added W atom in a-Si4O5N2, total charge +1, sample mean over the set of cells | r²SCAN+rVV10 on r²SCAN geometries (remark: not checked against measurements; a learned potential made the glass; an electronic state is unsure) | barrier to diffuse 10 Å from its lowest-energy site 3.45 eV
added Y atom in a-HfO2, total charge +3, sample mean over the set of cells | HSE06 on r²SCAN geometries (remark: not checked against measurements; a learned potential made the glass; a lower path may be missing; the glass settles at the lowest site, which raises the barrier) | barrier to diffuse 10 Å from its lowest-energy site 5.04 eV
single interstitial Ru atom in a-SiBCN:H with 8% H, total charge +1, sample mean over the set of cells | DD-PBE0 on r²SCAN geometries (remark: not checked against measurements; the glass is a bond-switching model; charge or spin leaves the guest in some cells; an electronic state is unsure; the guest binds to a flaw of the glass in some cells; a lower path may be missing) | barrier to diffuse 10 Å from its lowest-energy site 2.33 eV
a-SiOₓ, x = 1.75, with a single Mo interstitial, total charge 0, sample mean over the set of cells | DD-PBE0 on r²SCAN geometries (remark: not checked against measurements; the glass is a bond-switching model) | barrier to diffuse 10 Å from its lowest-energy site 2.29 eV
added Mo atom in a-TiO2, total charge +6, sample mean over the set of cells | HSE06 on r²SCAN geometries (remark: not checked against measurements; a learned potential made the glass; a saddle is unconfirmed; a lower path may be missing) | barrier to diffuse 10 Å from its lowest-energy site 4.33 eV
interstitial Ca solute atom in amorphous Si:H with c_H = 10 at.%, total charge +2, sample mean over the set of cells | HSE06 on r²SCAN geometries (remark: not checked against measurements; a learned potential made the glass; a saddle is unconfirmed; a lower path may be missing) | barrier to diffuse 10 Å from its lowest-energy site 2.25 eV
added Sn atom in a-HfO2, total charge +2, sample mean over the set of cells | PBEsol on r²SCAN geometries (remark: not checked against measurements; a learned potential made the glass; a lower path may be missing; the glass settles at the lowest site, which raises the barrier) | barrier to diffuse 10 Å from its lowest-energy site 3.65 eV
interstitial Co solute atom in hydrogenated amorphous silicon carbonitride SiCN:H (21% H), total charge 0, sample mean over the set of cells | HSE06 on r²SCAN geometries (remark: not checked against measurements; the glass is a bond-switching model; the guest binds to a flaw of the glass in some cells; charge or spin leaves the guest in some cells; an electronic state is unsure) | barrier to diffuse 10 Å from its lowest-energy site 2.31 eV
added Ge atom in a-Si2N2O, total charge 0, sample mean over the set of cells | r²SCAN+rVV10 on r²SCAN geometries (remark: not checked against measurements; a learned potential made the glass; a lower path may be missing; the guest binds to a flaw of the glass in some cells) | barrier to diffuse 10 Å from its lowest-energy site 3.49 eV
an extra Mo atom in amorphous Zn2SiO4, charge +3, mean over cells | DD-PBE0 on r²SCAN geometries (remark: not checked against measurements; a learned potential made the glass) | barrier to diffuse 10 Å from its lowest-energy site 3.41 eV
an extra Nb atom in amorphous InGaZnO4, charge +5, mean over cells | DD-PBE0 on r²SCAN geometries (remark: not checked against measurements; a learned potential made the glass; a saddle is unconfirmed; a lower path may be missing) | barrier to diffuse 10 Å from its lowest-energy site 5.36 eV
excess Fe atom dissolved in fluorosilicate glass (SiOF) at 7% F, total charge +1, sample mean over the set of cells | r²SCAN (remark: not checked against measurements; the glass is a bond-switching model) | barrier to diffuse 10 Å from its lowest-energy site 0.57 eV
one Au interstitial in organosilicate glass (SiCOH) with one CH3 per Si, total charge 0, sample mean over the set of cells | r²SCAN+rVV10 on r²SCAN geometries (remark: not checked against measurements; the glass is a bond-switching model; a saddle is unconfirmed; a lower path may be missing) | barrier to diffuse 10 Å from its lowest-energy site 1.19 eV
extra Mo atom in ordinary-density amorphous SiO2 built by bond switching, total charge 0, sample mean over the set of cells | r²SCAN (remark: not checked against measurements; the glass is a bond-switching model) | barrier to diffuse 10 Å from its lowest-energy site 2.13 eV
a-SiOₓ, x = 1.5, with a single Ti interstitial, total charge +1, sample mean over the set of cells | PBEsol on r²SCAN geometries (remark: not checked against measurements; the glass is a bond-switching model; charge or spin leaves the guest in some cells; an electronic state is unsure) | barrier to diffuse 10 Å from its lowest-energy site 1.80 eV
added Ni atom in a-SrTiO3, total charge +2, sample mean over the set of cells | r²SCAN (remark: not checked against measurements; a learned potential made the glass) | barrier to diffuse 10 Å from its lowest-energy site 2.14 eV
added Rh atom in a-As2Se3, total charge +1, sample mean over the set of cells | HSE06 on r²SCAN geometries (remark: the same calculation in r2SCAN missed its lab check; a learned potential made the glass; the guest binds to a flaw of the glass in some cells; a lower path may be missing) | barrier to diffuse 10 Å from its lowest-energy site 1.91 eV
extra W atom in ordinary-density amorphous SiO2 built by bond switching, total charge 0, sample mean over the set of cells | PBEsol on r²SCAN geometries (remark: not checked against measurements; the glass is a bond-switching model; a lower path may be missing; an electronic state is unsure) | barrier to diffuse 10 Å from its lowest-energy site 3.36 eV
single added Zn atom in borophosphosilicate glass of composition B:P:Si = 3:2:14, total charge 0, sample mean over the set of cells | DD-PBE0 on r²SCAN geometries (remark: not checked against measurements; the glass is a bond-switching model) | barrier to diffuse 10 Å from its lowest-energy site 2.37 eV
interstitial Sb solute atom in amorphous Si:H with c_H = 10 at.%, total charge +1, sample mean over the set of cells | r²SCAN+rVV10 on r²SCAN geometries (remark: not checked against measurements; a learned potential made the glass; a saddle is unconfirmed; a lower path may be missing; the glass settles at the lowest site, which raises the barrier) | barrier to diffuse 10 Å from its lowest-energy site 3.23 eV
an extra Ir atom in organosilicate glass (SiCOH) with one methyl group to each Si, charge +1, mean over cells | PBEsol on r²SCAN geometries (remark: not checked against measurements; the glass is a bond-switching model; a saddle is unconfirmed; a lower path may be missing) | barrier to diffuse 10 Å from its lowest-energy site 2.60 eV
added Ni atom in a-TiSi2O6, total charge +2, sample mean over the set of cells | HSE06 on r²SCAN geometries (remark: not checked against measurements; a learned potential made the glass) | barrier to diffuse 10 Å from its lowest-energy site 1.61 eV
extra W atom in OSG (SiCOH) in which one quarter of the bridges are CH2, total charge +1, sample mean over the set of cells | PBEsol on r²SCAN geometries (remark: not checked against measurements; the glass is a bond-switching model; an electronic state is unsure; a lower path may be missing; charge or spin leaves the guest in some cells; a saddle is unconfirmed) | barrier to diffuse 10 Å from its lowest-energy site 4.57 eV
added In atom in a-Y2O3, total charge +1, sample mean over the set of cells | r²SCAN+rVV10 on r²SCAN geometries (remark: not checked against measurements; a learned potential made the glass) | barrier to diffuse 10 Å from its lowest-energy site 3.85 eV